Formula; Case; Method; Remark; Vertical (+2 → +1) level relative to the valence band maximum of 4H-SiC [eV]; Franck-Condon shift in the final state of the +2 → +1 charge transition [eV]; Mass-weighted distortion ΔQ (+2/+1) [amu^½ Å]
Si on C's site near the interface of SiO2 on 4H-SiC(11-20); 3.8 Å into the 4H-SiC from interface 1, at a site bonded to 4 Si; HSE06; "one site in one model; one charge is only metastable; this method missed its lab check"; 0.17; 0.34; 1.1